Calculated properties

tetragonal La2RhBi4 in P-4m2, La_{i}⁰ center, 28-atom cell, chemical potentials of the pure elements; BEEF-vdW (remark: doubtful: it includes the strain energy of another functional's geometry); formation energy E_f: -0.39 eV
rhombohedral Ga4BAs4Sb in R3m, V_{B}⁰ center, 40-atom cell, chemical potentials of the pure elements; DFT-LDA (remark: doubtful: it includes the strain energy of another functional's geometry); formation energy E_f: -0.29 eV
monoclinic Ti5Nb3C4 in Cm, V_{Nb}⁰ center (site 2 of 2), 24-atom cell, chemical potentials of the pure elements; DFT-LDA (remark: doubtful: it includes the strain energy of another functional's geometry); formation energy E_f: 4.40 eV
orthorhombic Cd5ZnS4Se2 in Pmm2, V_{S}⁰ center (site 2 of 3), 24-atom cell, chemical potentials of the pure elements; DFT (PBEsol); formation energy E_f: 2.79 eV